Calculated properties

[r²SCAN+rVV10] P6₃/mcm Sc₅Si₃(101̄0) on top of Pm3̄m strontium titanate (100) (remark: this method failed a lab check: work of separation): W_sep = 2.70 J m-2
[r²SCAN with hybrid band edges] a-B₀.₅Sc₀.₅O₁.₂₉N₀.₁₄/4H-SiC stack (remark: a learned potential made the glass): valence band offset (semiconductor relative to the insulator) = 1.996 eV
[r²SCAN+rVV10] P4/nmm LaOCl(001) on P-6m2 WC(10-10) (remark: an idealized interface; this method failed its lab check): inverse interface capacitance (electronic and ionic response) = 4.3 m²/F, extra SiO₂-equivalent thickness with electronic and lattice screening = 1.5 Å
[r2SCAN] interstitial H at the Pd(001)/GaN(0001) interface, 1.42×10¹⁴ atoms/cm² (remark: the reference site may not be converged; a lone dopant may differ; an idealized interface; this method failed its lab check on Si and Ge): bulk-to-interface segregation energy ΔE_seg (GaN bulk reference) = -2.50 eV, ΔE_seg (bulk Pd → interface) = -0.13 eV, partition energy ΔE (in Pd − in GaN) = -2.37 eV
[r²SCAN+rVV10] Ibam silicon diselenide (100) on top of P3̄m1 GST(0001): W_sep = 0.15 J m-2, shortest interatomic distance across the interface = 3.71 Å, interface dipole = -0.08 eV
[r²SCAN+rVV10 with HSE06 band edges] P6₃/mmc Ti₂AlN(0001)/P31c silicon nitride (101̄0) (remark: this method failed a lab check: a barrier's change between two metals on one substrate): n-type SBH = 3.43 eV, p-type SBH = 2.72 eV
[r2SCAN] phosphorus replacing silicon at the interface between NiSi₂(110) and Si(110), 1.59×10¹⁴ atoms/cm² (remark: a nearly equal site gives another shift; an idealized interface; this method failed its lab check): relative energy when substituting for Si in the bulk-like region of Si (main interface site = 0) = 0.52 eV, energy on the substitutional site in the fifth atomic layer of Si relative to the main interface site = 0.44 eV, substitutional impurity energy in the third atomic plane of silicon, referenced to the principal interface site = 0.28 eV, ΔE (substituting for Si in Si atomic layer 2, relative to the main interface site) = 0.00 eV, energy difference ΔE for Si-site substitution in the first Si atomic layer, measured from the main interface site = 0.09 eV, substitutional impurity energy on the silicon site in the bulk region of NiSi₂, referenced to the principal interface site = 0.81 eV
[r²SCAN+rVV10] P6₃/mmc magnesium(0001) on top of P4/mbm Ta₃B₂(100): W_sep = 2.46 J m-2, shortest interatomic distance across the interface = 2.36 Å, contact potential difference Φ(film) − Φ(substrate) = -0.44 eV
[r²SCAN+rVV10 with HSE06 band edges] silver(100)/single-layer tungsten diselenide junction (remark: this method failed a lab check: a barrier's change between two contacts, against spectra): n-type SBH = 0.589 eV, p-type SBH = 1.16 eV
[r2SCAN] a-Ta₀.₉Al₀.₁O₁.₇₅N₀.₄₄/silicon stack (remark: a learned potential made the glass; this method failed its lab check): dielectric film density = 7.158 g/cm^3, high-frequency dielectric constant of the insulator = 4.510
[r²SCAN+rVV10 with HSE06 band edges] Pa3̄ ruthenium disulfide (100) deposited on R3̄m sodium lutetium sulfide (101̄4): valence band offset (film relative to the substrate) = 0.62 eV, conduction band offset (film relative to the substrate) = -0.88 eV
[r²SCAN+rVV10] Pnma chrome carbide (001) on top of P6₃/mmc SrIn₂P₂(0001) (remark: this method failed a lab check: work of separation): W_sep = 2.35 J m-2
[HSE06+SOC] Si0.625Ge0.375/Si0.09375Ge0.90625 on Ge(001): conduction band offset (second layer relative to the first layer) = 0.461 eV, valence band offset (first layer relative to the second layer) = -0.287 eV, computed energy gap of the first layer = 0.602 eV, computed energy gap of the second layer = 0.776 eV
[r²SCAN+rVV10 with HSE06 band edges] Fd3̄m ScNi₂(110)/Cmc2₁ strontium pyroniobate (010) (remark: this method failed a lab check: a barrier's change between two metals on one substrate): n-type SBH = -0.02 eV, p-type SBH = 4.08 eV
[r²SCAN+rVV10] Pm3̄m strontium titanate (100) deposited on Fd3̄m germanium(100) (remark: this method missed its lab check): valence band offset (film relative to the substrate) = -2.44 eV, conduction band offset (film relative to the substrate) = -0.55 eV
[r²SCAN+rVV10 with HSE06 band edges] Im-3m Ta(111) on P63/mmc MoTe2(0001) (remark: this method failed a lab check: a barrier's change between two metals on one substrate): n-type SBH = 0.34 eV, p-type SBH = 0.87 eV